- zinc blende CdTe, I$_{\mathrm{Te}}$, charge +1, atom: Cd with 3 Te at 2.79 to 2.80 Å and 1 I at 3.11 Å, 3.1 Å from the defect: r2SCAN Cd Bader charge q (ground state) 0.62 e, shift in the QTAIM atomic charge of Cd from its value in the defect-free crystal 0.02 e
- NiAl (Pm-3m), Cd migration by the vacancy mechanism, on Al's site, paired with a vacancy of Al: r2SCAN q$_{Bader}$(Cd) at the transition state 0.04 e, Cd magnetic moment at the saddle point 0 μ_B, V$_{rel}$ (saddle point) 6.3 Å^3, shortest Cd-Ni interatomic distance at the saddle point 2.56 angstrom, shortest Cd-Al interatomic distance at the saddle point 2.82 angstrom